DFT results

At the r2SCAN+D3(BJ) level, SnS2 (space group R-3m) (-0.8% biaxial strain in the (0001) plane) shows a calculated bandgap of 1.78 eV. In the lab, unstrained SnS2 (berndtite, P-3m1) shows a band gap of 2.1 eV.